DFT results

* AuO2F6 (space group P-1), at 1 GPa: DFT (LDA) maximum local spin moment 0.425 Bohr magnetons
* tetragonal BaCsCl3 (space group No. 127): DFT-HSE06 crystal density 3.072 g/cm³, avg. NN distance rNN 3.152 Å, a-axis lattice constant 8.196 Å, lattice parameter c 6.059 Å, Ba–neighbour distance averaged over the 6 closest atoms 3.037 Å
* monoclinic TiSc4O8 (space group No. 12), biaxial ε∥ = +1.5%, (010) plane: DFT-r2SCAN longest center-to-vertex distance in the O coordination polyhedron 2.405 Å, strain perpendicular to the (010) plane -0.673 %
* tetragonal SnBe2GeP4 (space group No. 82): DFT-PBEsol bulk modulus 83 GPa
* SrPt2Hg3 (space group P6/mmm), +2.25% shear strain between [0001] and [11-20]: DFT-r2SCAN (remark: without LO-TO splitting) highest phonon wavenumber at q = 0 (without LO–TO splitting) 169 cm⁻¹
* orthorhombic TiHgCu2Se2Te2 (space group No. 42): DFT-HSE06 (remark: doubtful: it includes the strain energy of another functional's geometry) enthalpy of formation -0.5 eV atom⁻¹
* monoclinic TiHfSe2Te2 (space group No. 6): r²SCAN+D3(BJ) (remark: without LO-TO splitting) highest phonon wavenumber at q = 0 (without LO–TO splitting) 271 cm⁻¹
* Sr2Ga3Al4Si (space group P-4m2): DFT-PBEsol min. optical phonon freq. at Γ (imag. as negative) 51.42 cm⁻¹, basal-plane ρe-ph at room temperature 16.34 uOhm cm, phonon-limited electrical resistivity ρc at room temperature 125.7 uOhm cm, electron-phonon coupling parameter 0.425, electron mean free path λ (300 K) 8.394 nm
* hexagonal Fe3Mn (space group No. 194): DFT-PBEsol (remark: doubtful) magnetic moment 0.1 μB per atom
* trigonal B2NP (space group No. 156): DFT-HSE06 computed smallest valence-to-conduction band gap at the same k-point 1.919 eV
* orthorhombic BiLa4SbO4 (space group No. 65): DFT-HSE06 volume per atom 23 Å^3/atom
* monoclinic AgRbSb2S4 (space group No. 5): SG4 computed energy gap 1.0 eV
* tetragonal Mg2SiTe4 (space group No. 121): DFT-PBEsol Hill-averaged shear modulus GH 8.54 GPa, E_VRH 22.78 GPa, elastic tensor component C11 36.99 GPa, elastic tensor component C12 13.19 GPa, elastic tensor component C13 20.58 GPa, elastic tensor component C33 24.19 GPa
* monoclinic In2BaTeSe3 (space group No. 5), biaxial ε∥ = -2%, (100) plane: DFT-HSE06 computed smallest valence-to-conduction band gap at the same k-point 2.582 eV
* tetragonal MoWSrBaO8 (space group No. 82): DFT-r2SCAN volume per atom 16 Å^3/atom
* AgAuAl2O4 (space group P-6m2): SCAN computed smallest valence-to-conduction band gap at the same k-point 1.877 eV